Within r²SCAN on r²SCAN+rVV10 geometries, one H2O molecule in amorphous Si₂₈B₆P₄O₇₅ (BPSG, 3 B : 2 P : 14 Si) (at the bottleneck of one simulation cell, in a ring of 6 Si, 1 B, 1 P and 8 O atoms, centered 2.13 Å from the nearest atom of the unperturbed glass, shortest contact H–O 1.77 Å) (remark: not checked against measurements; the glass is a bond-switching model; a lower path may be missing) is found to have a gas permeation barrier, taken as the maximum insertion energy along the easiest path through the glass with respect to the free gas of 0.17 eV and an E_a for diffusion (highest transition state on the easiest route through the glass vs. the most stable site) of 0.96 eV. One H2 molecule in amorphous SiBCN (hydrogen content 8 at.%, cell composition Si₂₈B₂₄N₅₄C₈H₁₀) (at the diffusion bottleneck of one model cell, within a ring of 5 silicon, 2 boron and 7 nitrogen atoms, centred 1.68 Å from the nearest atom of the undistorted glass, with a closest contact of 1.81 Å between H and H) was studied in r²SCAN on r²SCAN+rVV10 geometries (remark: not checked against measurements; the glass is a bond-switching model; for the intact gas, which may also react with the glass), where its gas permeation barrier, taken as the maximum insertion energy along the easiest path through the glass with respect to the free gas equals 0.46 eV and its E_a for diffusion (highest transition state on the easiest route through the glass vs. the most stable site) equals 0.52 eV. Within rev-vdW-DF2 on r²SCAN+rVV10 geometries, one CH4 molecule in SiO₂ in non-crystalline form (at the bottleneck of one simulation cell, within a ring of 7 Si and 7 O, centered 2.02 Å from the nearest atom of the unperturbed glass, shortest contact H···O 1.96 Å) (remark: not checked against measurements; a learned potential made the glass) is found to have a gas permeation barrier, taken as the maximum insertion energy along the easiest path through the glass with respect to the free gas of 1.51 eV and an E_a for diffusion (highest transition state on the easiest route through the glass vs. the most stable site) of 1.73 eV. One triplet O2 molecule in Si₄O₅N₂ in non-crystalline form (site: one cell's bottleneck, ring: 6 Si, 1 N, 5 O, center to nearest atom of undisturbed glass: 2.01 Å, shortest contact: O–O 2.48 Å) was studied in PBE0-D3(BJ) on r²SCAN+rVV10 geometries (remark: not checked against measurements; a learned potential made the glass; the search can miss sites where the gas takes an electron or reacts), where its gas permeation barrier, taken as the maximum insertion energy along the easiest path through the glass with respect to the free gas equals 1.46 eV and its E_a for diffusion (highest transition state on the easiest route through the glass vs. the most stable site) equals 1.68 eV. Within r²SCAN on r²SCAN+rVV10 geometries, one Ar atom in amorphous hydrogenated silicon with 10 at.% hydrogen content (simulated as H₁₂Si₁₀₈) (bottleneck of one simulation cell, 12-membered Si ring, centred 2.18 Å from the closest atom of the pristine glass, closest contact Ar···Si 2.61 Å) (remark: not checked against measurements; a learned potential made the glass) is found to have a gas permeation barrier, taken as the maximum insertion energy along the easiest path through the glass with respect to the free gas of 5.52 eV and an E_a for diffusion (highest transition state on the easiest route through the glass vs. the most stable site) of 5.22 eV. One He atom in amorphous HfAl2O5 was studied in r²SCAN+rVV10 (remark: not checked against measurements; a learned potential made the glass), where its median permeation barrier over 5 cells (highest point on the lowest-barrier path through the glass, relative to the free gas) equals 1.61 eV, its ZPE-corrected permeation barrier (highest point on the lowest-barrier path through the glass, relative to the free gas, median of 5 cells) equals 1.70 eV, its energy barrier for diffusion along the easiest path through the glass (highest point minus lowest-energy site, median of 5 supercells) equals 1.32 eV and its ZPE-corrected diffusion barrier (highest point on the lowest-barrier path through the glass, relative to the most stable site, median of 5 cells) equals 1.35 eV. One CO2 molecule in a-C:H with 36 at.% H (modeled as C₉₆H₅₄) (at the diffusion bottleneck of one model cell, within a ring of 17 carbon atoms, centred 1.46 Å from the nearest atom of the undistorted glass, with a closest contact of 1.98 Å between O and H) was studied in rev-vdW-DF2 on r²SCAN+rVV10 geometries (remark: not checked against measurements; the glass is a bond-switching model; for the intact gas, which may also react with the glass), where its gas permeation barrier, taken as the maximum insertion energy along the easiest path through the glass with respect to the free gas equals 1.96 eV and its E_a for diffusion (highest transition state on the easiest route through the glass vs. the most stable site) equals 2.10 eV. One Kr atom in hydrogenated amorphous silicon carbon nitride (SiCN:H) with 39 at.% H (model composition Si₃₆N₂₂C₂₈H₅₄) (bottleneck of one cell, d(center–nearest atom) = 1.69 Å in the unperturbed host, guest–host d_min = 2.72 Å for Kr···H) was studied in PBE0-D3(BJ) on r²SCAN+rVV10 geometries (remark: not checked against measurements; the glass is a bond-switching model), where its gas permeation barrier, taken as the maximum insertion energy along the easiest path through the glass with respect to the free gas equals 0.29 eV and its E_a for diffusion (highest transition state on the easiest route through the glass vs. the most stable site) equals 0.60 eV. One NO molecule in Si₂₇C₁₈O₄₅H₅₄ supercell representing low-k OSG (SiCOH) with 2 terminal methyls per 3 Si (bottleneck of one cell, d(center–nearest atom) = 1.87 Å in the unperturbed host, guest–host d_min = 2.32 Å for O···H) was studied in r²SCAN+rVV10 (remark: not checked against measurements; the glass is a bond-switching model; the search can miss sites where the gas takes an electron or reacts), where its gas permeation barrier, taken as the maximum insertion energy along the easiest path through the glass with respect to the free gas equals 0.33 eV, its E_a for diffusion (highest transition state on the easiest route through the glass vs. the most stable site) equals 0.59 eV and its change in the permeation barrier due to zero-point motion equals 0.04 eV. One NO molecule in phosphosilicate glass with one P to eight Si (modelled as Si32P4O74) was studied in PBE0-D3(BJ) on r²SCAN+rVV10 geometries (remark: not checked against measurements; the glass is a bond-switching model; the search can miss sites where the gas takes an electron or reacts), where its median permeation barrier over 5 cells (highest point on the lowest-barrier path through the glass, relative to the free gas) equals 0.69 eV and its energy barrier for diffusion along the easiest path through the glass (highest point minus lowest-energy site, median of 5 supercells) equals 0.96 eV. One CO2 molecule in methylated silica glass (SiCOH) with equal numbers of methyl groups and Si atoms (simulation cell Si₂₂C₂₂O₃₃H₆₆) (bottleneck of one cell, d(center–nearest atom) = 0.97 Å in the unperturbed host, guest–host d_min = 2.51 Å for O···H) was studied in r²SCAN on r²SCAN+rVV10 geometries (remark: not checked against measurements; the glass is a bond-switching model; a lower path may be missing), where its gas permeation barrier, taken as the maximum insertion energy along the easiest path through the glass with respect to the free gas equals 0.28 eV and its E_a for diffusion (highest transition state on the easiest route through the glass vs. the most stable site) equals 0.41 eV. One Kr atom in threefold-coordinated (sp²) amorphous BN (at the bottleneck of one simulation cell, within a ring of 9 B and 9 N, centered 2.07 Å from the nearest atom of the unperturbed glass, shortest contact Kr···N 2.60 Å) was studied in r²SCAN on r²SCAN+rVV10 geometries (remark: not checked against measurements; the glass is a bond-switching model; bonds of the glass change), where its gas permeation barrier, taken as the maximum insertion energy along the easiest path through the glass with respect to the free gas equals 2.43 eV and its E_a for diffusion (highest transition state on the easiest route through the glass vs. the most stable site) equals 2.06 eV.